amorphous SiO2 with 4.1 Si-CH3 groups/nm², C atom (in a molecule with no bond to the surface; bonded to 2 H, N and C; one of 4 alike) of intact adsorbed Hf(NEtMe)4, coverage = 0.69/nm2 / r²SCAN ΔSCF on r²SCAN+rVV10 geometries (remark: its lab check passed, but had no case like this; one small patch, and a learned potential made the glass) / binding energy Eb of the carbon 1s level with respect to the vacuum level of the surface without adsorbates (calibrated to one measured line) 290.08 eV